Calculated properties

Ga₂Zn₂O₅ (R3m, #160), +3% biaxial strain in the (10-10) plane | HSE06 hybrid DFT | theoretical E_gap 2.7 eV
InTlCaBr₂Cl₂ (Cm, #8) | r2SCAN meta-GGA | theoretical E_gap 3.2 eV